First-principles data

We ran hybrid DFT (HSE06) on BiNbO4 (P-1) (remark: doubtful: it includes the strain energy of another functional's geometry) and found that its formation energy is -2.13 eV atom⁻¹.
When RhNiZn2 (Fm-3m) is calculated with hybrid DFT (HSE06) (remark: doubtful: it includes the strain energy of another functional's geometry), the formation energy is -0.44 eV atom⁻¹.